Simulation summary

hexagonal RhCu6Zn (space group P-6m2) by r2SCAN meta-GGA -> real relative permittivity (n² − k²) at 633 nm -14, imaginary relative permittivity (2nk) at 633 nm 19
tetragonal PdCuAu2 (space group P4/mmm) by r2SCAN meta-GGA -> real relative permittivity (n² − k²) at 633 nm -7.8, imaginary relative permittivity (2nk) at 633 nm 16
monoclinic BaPtP (space group P21/c) by r2SCAN+rVV10 -> real relative permittivity (n² − k²) at 633 nm 3.0, imaginary relative permittivity (2nk) at 633 nm 15
monoclinic Rh3Ir2 (space group P21/m) by r2SCAN meta-GGA -> real relative permittivity (n² − k²) at 633 nm -33, imaginary relative permittivity (2nk) at 633 nm 38
ScSnTe3 (space group P21/m) by r2SCAN+rVV10 -> real relative permittivity (n² − k²) at 633 nm 10, imaginary relative permittivity (2nk) at 633 nm 9.1
ZnAs (space group Cm) by r2SCAN meta-GGA -> real relative permittivity (n² − k²) at 633 nm 21, imaginary relative permittivity (2nk) at 633 nm 9.6
rhombohedral Sc4CuAu2Ga (space group R-3m) by r2SCAN meta-GGA -> real relative permittivity (n² − k²) at 633 nm 3.0, imaginary relative permittivity (2nk) at 633 nm 10
tetragonal CaCrNiP2 (space group I-4m2) by r2SCAN meta-GGA -> real relative permittivity (n² − k²) at 633 nm 5.1, imaginary relative permittivity (2nk) at 633 nm 15
tetragonal Cr3Mn (space group P4/mmm) by r2SCAN meta-GGA -> real relative permittivity (n² − k²) at 633 nm 7.3, imaginary relative permittivity (2nk) at 633 nm 15
rhombohedral Ca4Pt2Cu (space group R-3m) by r2SCAN meta-GGA -> real relative permittivity (n² − k²) at 633 nm -2.9, imaginary relative permittivity (2nk) at 633 nm 17
tetragonal CrMn2Ir (space group P4/mmm) by r2SCAN meta-GGA -> real relative permittivity (n² − k²) at 633 nm 7.3, imaginary relative permittivity (2nk) at 633 nm 21
Hf3CP (space group Cmcm) by r2SCAN meta-GGA -> real relative permittivity (n² − k²) at 633 nm 1.4, imaginary relative permittivity (2nk) at 633 nm 19
tetragonal La2Pt4CuGe3 (space group P-4m2) by r2SCAN meta-GGA -> real relative permittivity (n² − k²) at 633 nm 0.99, imaginary relative permittivity (2nk) at 633 nm 14
tetragonal Pd5AgP (space group P4/mmm) by r2SCAN meta-GGA -> real relative permittivity (n² − k²) at 633 nm -4.5, imaginary relative permittivity (2nk) at 633 nm 17
Ca4AuSn3 (space group P4/mmm) by r2SCAN meta-GGA -> real relative permittivity (n² − k²) at 633 nm -7.2, imaginary relative permittivity (2nk) at 633 nm 11
orthorhombic Rh3Au2In8 (space group Cmmm) by r2SCAN meta-GGA -> real relative permittivity (n² − k²) at 633 nm -4.8, imaginary relative permittivity (2nk) at 633 nm 14
Ba5LaS6 (space group C2/m) by r2SCAN+rVV10 -> real relative permittivity (n² − k²) at 633 nm 3.3, imaginary relative permittivity (2nk) at 633 nm 0.22
orthorhombic SrIrPt (space group Imma) by r2SCAN meta-GGA -> real relative permittivity (n² − k²) at 633 nm -13, imaginary relative permittivity (2nk) at 633 nm 23
rhombohedral Sr2PdZnAl6 (space group R-3) by r2SCAN meta-GGA -> real relative permittivity (n² − k²) at 633 nm -3.1, imaginary relative permittivity (2nk) at 633 nm 26
cubic V (space group Fd-3m) by r2SCAN meta-GGA -> real relative permittivity (n² − k²) at 633 nm -4.6, imaginary relative permittivity (2nk) at 633 nm 50
orthorhombic CaZnSi (space group Pnma) by r2SCAN meta-GGA -> real relative permittivity (n² − k²) at 633 nm 16, imaginary relative permittivity (2nk) at 633 nm 20
orthorhombic HfBi (space group Pmmn) by r2SCAN+rVV10 -> real relative permittivity (n² − k²) at 633 nm 9.2, imaginary relative permittivity (2nk) at 633 nm 15
monoclinic Ca2Ru2Si2B (space group C2/m) by r2SCAN meta-GGA -> real relative permittivity (n² − k²) at 633 nm 2.8, imaginary relative permittivity (2nk) at 633 nm 14
TbCu4Ag (space group F-43m) by r2SCAN meta-GGA -> real relative permittivity (n² − k²) at 633 nm -3.0, imaginary relative permittivity (2nk) at 633 nm 22